DFT results

Calculations on Sb hopping along Si²⁺-Si²⁺-O at a Si(110)/SiO2 interface, model A (entry 42: Si-Si 2.34 Å, Si-O-Si 145°) at -1.2% strain with PET-MAD (a learned potential) yield an energy change in the hop of -0.668 eV and a migration barrier of 0.0555 eV. Calculations on Ga for Ge in plane 3 (site 5, with 2 Ge and 2 Si as neighbours) at a contact of amorphous Ti0.50(Si,Ge)0.50 on Si0.5Ge0.5, wide sample 7 with HSE06+SOC (our DFT code) yield a segregation energy from the bulk of -0.365 eV and a shift of the electron barrier of 0.233 eV. With r²SCAN, we obtain for a Σ9(114) grain boundary in Mo with O in hole 3 and O for its roomy atom and O for its tight atom a segregation energy per defect of -2.30 eV, a boundary energy of -3.13 J/m², an excess volume of 1.15 Å and a specific resistance of 1.663 fΩ m². With r²SCAN (our DFT code, free layers: 2, k points: 12, layers: 4), we obtain for O/Ir/Pt/Ir(111) at -1.1% strain a O adsorption energy at 1/4 ML of -2.11 eV, a O adsorption energy from 1/4 to 1/2 ML of -1.62 eV, a O adsorption energy from 1/2 to 1 ML of -0.387 eV, a change in work function at 1/4 ML of 0.19 eV and a upright O vibration at 1/4 ML of 534 cm⁻¹. With BEEF-vdW (Quantum ESPRESSO), we obtain for oxygen on Sc(0001) a O adsorption energy at 1/4 ML of -6.30 eV, a O adsorption energy from 1/4 to 1/2 ML of -6.29 eV, a change in work function at 1/4 ML of 0.20 eV and a upright O vibration at 1/4 ML of 268 cm⁻¹. Calculations on the B-for-Ge substitution at plane 3, site 3 (2 Ge + 2 Si coordination) in a-Ti0.50(Si,Ge)0.50-on-Si0.5Ge0.5 contact sample 1 with HSE06+SOC yield a segregation energy from the bulk of -0.584 eV and a shift of the electron barrier of 0.658 eV. Calculations on the In-doped a-Ti0.33Si0.67/Si contact (sample 4, dopant on Si site 4 in plane 2, with 4 Si neighbors) with r²SCAN (VASP, relaxed, spin orbit: False) yield a segregation energy from the bulk of -0.97 eV, a shift of the electron barrier of 0.400 eV and a volume added by the dopant of 6.35 Å³. Calculations on oxygen adsorbed on Ru(0001) after dosing 30 L O2 at 200 K with BEEF-vdW (VASP) yield an adsorption energy of the last O atoms of -1.76 eV and a mean O adsorption energy of -2.16 eV. Calculations on the S-doped a-Ti0.50(Si,Ge)0.50/Si0.5Ge0.5 interface (sample 1, dopant on Si site 3 in layer 1, coordination 1 Ti + 1 Ge + 2 Si) with PET-MAD (a learned potential, unrelaxed) yield a segregation energy from the bulk of -1.37 eV. Calculations on Sn for Si in plane 2 (site 1, with 3 Ge and 1 Si as neighbours) at a contact of amorphous Ti0.50(Si,Ge)0.50 on Si0.5Ge0.5, wide sample 1 with PET-MAD (a learned potential, unrelaxed) yield a segregation energy from the bulk of -0.00391 eV. Calculations on Sb hopping along Ge(for Si⁴⁺)-O-Sn(for Si⁴⁺) in amorphous SiO2, model A (across 18: Si-O-Si 132°) with HSE06 (VASP, on relaxed structures) yield a formation energy relative to the atom in crystalline Si of 1.60 eV and an energy change in the hop of -1.26 eV. With r²SCAN (our DFT code, on a learned potential's structure), we obtain for a (10-14) ruthenium grain boundary with carbon in interstice 2 and the host atom removed from the spacious site a specific resistance of 0.741 fΩ m². With PET-MAD (a learned potential), we obtain for a Σ5(310) grain boundary in Co, second form, with its roomy atom taken out and its tight atom taken out, in a 2-fold cell a segregation energy per defect of -1.39 eV, a boundary energy of 2.18 J/m² and an excess volume of 0.439 Å. Calculations on the C-decorated Σ3(112) boundary in W (interstitial position 1, 2× supercell) with r²SCAN yield a segregation energy per defect of -1.82 eV, a boundary energy of -0.342 J/m², an excess volume of 0.299 Å and a specific resistance of 1.065 fΩ m². Calculations on oxygen on a monolayer of Ni on Zn on Cu(111) at -2% strain with the mean of r²SCAN and BEEF-vdW yield a O adsorption energy at 1/4 ML of -2.29 eV, a O adsorption energy from 1/4 to 1/2 ML of -1.45 eV, a O adsorption energy from 1/2 to 1 ML of 0.185 eV, a change in work function at 1/4 ML of 0.52 eV, a upright O vibration at 1/4 ML of 493 cm⁻¹ and an energy of swapping the top two layers under oxygen of -0.005 eV/atom. Calculations on substitutional Sb on Si site 4 (1 Ti and 4 Si neighbors) in layer 2 of the a-Ti0.62Si0.38/Si interface (sample 2) with HSE06+SOC yield a segregation energy from the bulk of -0.702 eV and a shift of the electron barrier of -0.274 eV. Calculations on substitutional P on Si site 4 (3 Ti and 3 Si neighbors) in layer 2 of the a-Ti0.50Si0.50/Si interface (sample 17) with a tunnelling model on HSE06+SOC (our DFT code) yield a log10 of the contact resistivity in Ω cm² of -9.16. Calculations on O on Ag(111) under -4% strain with BEEF-vdW (Quantum ESPRESSO, free layers: 2, k points: 12, layers: 4) yield a O adsorption energy at 1/4 ML of -0.0897 eV and a change in work function at 1/4 ML of 1.71 eV. Calculations on a Σ11(113) grain boundary in cobalt with hydrogen occupying interstitial position 1 with PET-OMATPES (a learned potential) yield a segregation energy per defect of -0.144 eV, a boundary energy of 0.356 J/m² and an excess volume of 0.176 Å. Calculations on the W Σ13(510) grain boundary with S at interstitial site 1 in a 2-fold supercell with PET-MAD (a learned potential) yield a segregation energy per defect of -3.86 eV and an excess volume of 0.393 Å. With r²SCAN (our DFT code, relaxing), we obtain for a Σ3(111) grain boundary in Cu with C in hole 3 and its roomy atom taken out and its tight atom taken out a segregation energy per defect of -0.536 eV, a boundary energy of 2.12 J/m², an excess volume of 0.929 Å and a specific resistance of 0.8497 fΩ m². Calculations on As hopping along Si⁰-Si²⁺-O at a Si(111)/SiO2 interface, model A (entry 8: Si-Si 2.41 Å, Si-O-Si 130°) with HSE06 (VASP, on relaxed structures) yield a formation energy relative to the atom in crystalline Si of 1.57 eV and an energy change in the hop of 1.19 eV. With r²SCAN (our DFT code, four layers), we obtain for O on Rh(111) under -2% strain a O adsorption energy at 1/4 ML of -2.04 eV, a O adsorption energy from 1/4 to 1/2 ML of -1.62 eV, a change in work function at 1/4 ML of 0.69 eV and a upright O vibration at 1/4 ML of 511 cm⁻¹. Calculations on O/Ru(1 ML)/Pt(111) with PET-MAD (a learned potential) yield a O adsorption energy at 1/4 ML of -4.22 eV, a O adsorption energy from 1/4 to 1/2 ML of -3.57 eV, a O adsorption energy from 1/2 to 1 ML of -2.72 eV and a upright O vibration at 1/4 ML of 488 cm⁻¹.